Compound; Space group; Case; Method; Remark; Result; measured
Al4BAs5; R3m; -; DFT-HSE06; -; electron effective mass 0.14 m_e; -
KMgSb; P4/nmm; -; PET-OMAD-S (machine-learned potential); -; "lattice thermal conductivity at 300 K, averaged over x, y and z 2.763 W m-1 K-1; κ_lat ⊥ c at 300 K 3.541 W m-1 K-1; κ_ph ∥ c at 300 K 1.206 W m-1 K-1; isotopically pure lattice thermal conductivity κ_pure at 300 K, averaged over x, y and z 2.814 W m-1 K-1"; -
BaVNiP2; I-4m2; -; SevenNet-0 (machine-learned potential); without LO-TO splitting; top zone-centre optical mode 322 1/cm; -
AlN; Fm-3m; -2% biaxial strain in the (110) plane; DFT-HSE06; -; theoretical energy band gap 5.80 eV; unstrained AlN (2H wurtzite, P63mc): band gap = 6.3 eV (direct)